Computed values

PtSSe (Cm, no. 8) by HISS+SOC → calculated band gap 0.83 eV
NaSnF2Br (P21/m), (010) surface, 8.1 Å film by HSE → calculated band gap 4.29 eV
ordered Si<sub>0.5</sub>Sn<sub>0.5</sub> (10-10) surface (P-3m1, no. 164), film thickness: 3.7 Å, termination: H by HSE → calculated band gap 2.27 eV
Ag<sub>2</sub>Sc<sub>2</sub>C (R-3m, no. 166) by HSE → calculated band gap 0.00 eV
La2PdGa10, (101) film, about 13 Å thick (on the ordered crystal's own axes) by HSE12s → calculated band gap 0.00 eV
Ga<sub>8</sub>N<sub>2</sub>As<sub>3</sub>PSb<sub>2</sub> (C2, no. 5) by HSEsol → calculated band gap 1.11 eV
Ti6Al2O (P-3m1), (0001) surface, 9.3 Å film by SCAN → calculated band gap 0.00 eV
CdBe<sub>2</sub>Se<sub>3</sub> (Fdd2, no. 43) by HSEsol → calculated band gap 3.27 eV
Pd<sub>2</sub>B (110) surface (Pnnm, no. 58), slab thickness = 6.9 Å by HSE → calculated band gap 0.00 eV
MoTa<sub>2</sub>S<sub>5</sub>Se (Cm, no. 8), isolated sheet, layer count 2 by HSE06+D3(BJ) → calculated band gap 0.00 eV
V2Co3Ni (C2) by GGA-PBEsol → calculated band gap 0.00 eV
CoIrHfSc (110) surface (F-43m, no. 216), slab thickness = 4.5 Å by HSE → calculated band gap 0.00 eV
NiCu (Pnma) by HSE → calculated band gap 0.00 eV
Ba3SrLa4N4Se4 (P1) by sX-LDA → calculated band gap 1.72 eV
chalcopyrite MgSiN2 (I-42d) by M06-2X → calculated band gap 7.54 eV [lab value: MgSiN2 (Pna21): band gap 5.6 eV (X-ray emission and absorption)]
K2NiF4-type CoK<sub>2</sub>F<sub>4</sub> by MS-B86bl → calculated band gap 0.00 eV